First-principles data

## F-43m AlAs host with germanium incorporated at 1.56% of the aluminum lattice positions (3.4×10²⁰ cm⁻³), regularly spaced neutral dopants, constrained to the pristine r2SCAN cell, no SO coupling
r²SCAN results
remark: not checked against measurements
share of the conduction band edge on Ge: 2.2 %
spin splitting of the conduction band edge (minority minus majority): 0.006 eV